First-principles data

When the 11 non-hydroxyl O atoms (those within 4 Å of the defect) at interstitial H (charge -1; as a hydroxyl; nearest metals Zn at 2.4 Å, Zn at 2.6 Å, In at 2.8 Å, Zn at 3.2 Å and In at 3.3 Å) in a-InGaZnO4 (low density, 5.53 g/cc) is calculated with r2SCAN meta-GGA (remark: not checked against measurements; a learned potential made the glass; metals trap two of the electrons, and in HSE06 such forms are almost never as stable as charge +1; without the cell's charged background, about 0.2 eV higher per unit of positive charge), the mean initial-state O 1s binding-energy shift (relative to the same atoms without the defect) is -0.01 eV.